According to HSE, LaYO3 (R-3) (-0.75% biaxial strain in the (11-20) plane) (remark: doubtful) has a direction-averaged hole mass mh (harmonic mean) of 1.403 m₀.

At the MS-PBEl level, Mg3ZnSeS2Te (Fmm2) shows a direction-averaged hole mass mh (harmonic mean) of 0.671 m₀.

At the r²SCAN level, Ga3AlP2SbAs (P1) shows a direction-averaged hole mass mh (harmonic mean) of 0.192 m₀.

According to TM, SbAs3Te6 (P21/m) (+1.2% biaxial strain parallel to (001)) has a direction-averaged hole mass mh (harmonic mean) of 0.396 m₀.

According to optB86b-vdW, C11H24Cl6Ga2Te2 (P-1) (at a pressure of 1 GPa) has a direction-averaged hole mass mh (harmonic mean) of 5.997 m₀.

At the rVV10 level, tetrabromogermane (GeBr4) (C2/c) (at a pressure of 8 GPa) (remark: doubtful) shows a direction-averaged hole mass mh (harmonic mean) of 0.566 m₀.

At the GGA-PBEsol level, LaYTa2O8 (C2) (-1% biaxial strain in the (001) plane) (remark: doubtful) shows a direction-averaged hole mass mh (harmonic mean) of 2.188 m₀.

According to BEEF-vdW, BeNa2SiTeSe3 (P1) has a direction-averaged hole mass mh (harmonic mean) of 0.509 m₀.

At the rVV10 level, C14H12N2S4 (P-1) (remark: doubtful: the cell isn't fully relaxed) shows a direction-averaged hole mass mh (harmonic mean) of 4.287 m₀.

According to TASK, magnesium aluminium oxide spinel (Fd-3m) (-0.5% biaxial strain parallel to (110)) (remark: doubtful) has a direction-averaged hole mass mh (harmonic mean) of 2.400 m₀.

According to DFT-LDA, Ba4ZnO5 (I4) has a direction-averaged hole mass mh (harmonic mean) of 1.563 m₀.

According to r²SCAN, barium molybdate(VI) (BaMoO4) (I41/a) (at a pressure of 16 GPa) (remark: doubtful) has a direction-averaged hole mass mh (harmonic mean) of 2.656 m₀.

According to AK13, Ba3VN3 (Cmcm) has a direction-averaged hole mass mh (harmonic mean) of 2.093 m₀.

According to rVV10, CH4N2Se (P21212) (at a pressure of 3 GPa) has a direction-averaged hole mass mh (harmonic mean) of 0.880 m₀.

According to TASK, a 2D sheet of InSiTe3 (in-plane strain: +3%, biaxial) has a direction-averaged hole mass mh (harmonic mean) of 0.438 m₀.

According to GGA-PBEsol, NaYCo4O8 (F-43m) (-3% biaxial strain in the (001) plane, other dimensions held) (remark: doubtful) has a direction-averaged hole mass mh (harmonic mean) of 4.549 m₀.